Calculated properties

ScTaAu8 in P4/m was studied in WC (remark: doubtful), where its energy of mixing from TaAu4 and ScAu4 in the I4/m structure equals -25.75 meV/atom.